crystal	symmetry	functional	strain at the best simple match to GaAs(111) that keeps its symmetry [%]
Heusler TiMnCo₂	-	r²SCAN	3.1
rhombohedral ordered MnAs₀.₅P₀.₅	R3m	r²SCAN	0.7